1. bare Cu(111) surface, reaction HfI4 → HfI3* + I* at a full inhibitor layer of 3-hexyne (bound by hexyne → C6H9* + ½ H2; 2.7 per nm²), less one molecule per cell,, simulation cell cross-section 1.48 nm²: r2SCAN+rVV10 (remark: the inhibitors move aside, over an unknown barrier) interatomic distance between the reacting hafnium and iodine atoms at the transition state 3.71 angstrom, interatomic distance between the reacting iodine and copper atoms at the transition state 2.90 angstrom